Calculated properties

With MS1, we obtain for BiSbTe2I2 in Pm (remark: doubtful: it includes the strain energy of another functional's geometry) an alloy formation enthalpy from the P3m1 parent compounds BiTeI and SbTeI of 0.410 meV atom⁻¹.